DFT results

Ga3AlN2As2 in Pm, neutral Al-on-As antisite (next to 4 Ga), 32-atom cell, from the pure elements; PET-OMAD-S (machine-learned potential); defect formation energy -1.2 eV
GaP (gallium phosphide), bismuth atom occupying a phosphorus lattice site (BiP), dopant: Bi, 3.7%; r2SCAN meta-GGA; calculated widest gap near the Fermi level 1.619 eV; calculated gap between filled and empty levels 1.619 eV; vs observed: undoped GaP (zincblende, F-43m): band gap 2.3 eV (300 K)
ZrPd3 in I4/mmm, neutral Zr-on-Pd antisite (site 2 of 2), 32-atom cell; HSE06 hybrid DFT; density of states within about 0.4 eV of the Fermi level 0.314 states/eV per atom
Ni7SiAl8 in Cmmm, middle pair; r2SCAN meta-GGA; shortest distance between the two Si atoms 4.053 Å
tetragonal Sc2HfRh9 in P4/mmm, lutetium atom occupying a scandium lattice site (LuSc), 1 in every 8 substituted; HSE06 hybrid DFT; substitution energy 0.4 eV
Ba4MnTaO8 in Cmmm, neutral Ba vacancy (site 1 of 2), 28-atom cell; r2SCAN meta-GGA; calculated widest gap near the Fermi level 0.781 eV; calculated gap between filled and empty levels 0.781 eV
tetragonal TiVRu in I4mm, tungsten atom occupying a titanium lattice site (W_Ti), 1 in every 9 substituted; r2SCAN+SOC; substitution energy 0.8 eV
TiMnCu4Ga2 in P4/mmm, Hf substituting for Ti, 1 in 4; PBEsol+DMFT; largest lasting moment of a d shell in the paramagnet 3.523 μB; largest instantaneous moment of a d shell 3.659 μB
rhombohedral BaZrP2(11-20) slab in R-3m, 3.9 Å thick film; r2SCAN+SOC (remark: doubtful: it includes the strain energy of another functional's geometry); surface energy 0.6 J/m2
wurtz-stannite copper zinc silicon sulfide, titanium atom occupying a silicon lattice site (TiSi), 1 in every 4 substituted; r2SCAN meta-GGA; calculated widest gap near the Fermi level 1.243 eV; calculated gap between filled and empty levels 1.243 eV; vs observed: undoped Cu2ZnSiS4 (wurtz-stannite, Pmn21): band gap 2.99 eV (indirect, E perpendicular to c, extrapolated to 0 K)
orthorhombic ordered Mg0.125Cd0.375Hg0.5Te in Pmm2; r2SCAN meta-GGA; lattice constant a 4.645 Å; lattice constant b 4.645 Å; lattice constant c 26.09 Å
hexagonal WAl5 in P6322, gold atom occupying an aluminum lattice site (AuAl) (site 1 of 3), 1 in every 30 substituted; vdW-DF-C09 (remark: doubtful: it includes the strain energy of another functional's geometry); substitution energy 0.8 eV
tetragonal ScAuAg(100) slab in P4/nmm, 5.3 Å thick film; PET-OMat-S (machine-learned potential); surface energy 1.4 J/m2
tetragonal RhSn2(101) slab in I4/mcm, 8.5 Å thick film; rev-vdW-DF2 (remark: doubtful); density of states within about 0.2 eV of the Fermi level 0.559 states/eV per atom
tetragonal ScFe4P2 in P42/mnm; r2SCAN meta-GGA; net moment 1.4 μB/atom
tetragonal CeRuAsO in P4/nmm; DFT-LDA; calculated band gap 0.0 eV
monoclinic Sc10BC in C2/m; SOGGA (remark: doubtful: it includes the strain energy of another functional's geometry); energy of formation -0.1 eV/atom
monoclinic In6NP3As2 in Cm, neutral indium vacancy (VIn) (site 1 of 6), 36-atom supercell, elemental reference states; r2SCAN meta-GGA (remark: doubtful); defect formation energy 2.9 eV
orthorhombic FePd3Cu(001) slab in Cmcm, 3.9 Å thick film; PBEsol+SOC; net moment 0.9 μB/atom
orthorhombic Sr3InAlSi2 in Imm2; r2SCAN+SOC; density of states within about 0.2 eV of the Fermi level 0.266 states/eV per atom
monoclinic W2NiIr3Co2 in Pm; r2SCAN meta-GGA; elastic Debye temperature 412.7 K
chalcopyrite magnesium silicon phosphide in I-42d, sulfur atom occupying a phosphorus lattice site (SP), 1 in every 20 substituted; HSE06 hybrid DFT (remark: doubtful: it includes the strain energy of another functional's geometry); substitution energy 0.6 eV
tetragonal ordered Al0.75Ga0.25P0.5As0.5 in I4/mmm; DFT-LDA; density of states within about 0.4 eV of the Fermi level 0.413 states/eV per atom
rhombohedral Cs4MgAsP in R3m; PET-OMAD-S+D3(BJ) (machine-learned potential); shear modulus (Hill average) 6.04 GPa; Young's modulus (Hill average) 15.91 GPa; highest zone-centre vibration of the computed cell 454.4 cm⁻¹; energy of mixing from Cs4MgAs2 and Cs4MgP2 in the R-3m structure 0.906 meV/atom; Poisson's ratio (Hill average) 0.316; longitudinal speed of sound in a polycrystal 2.464 km/s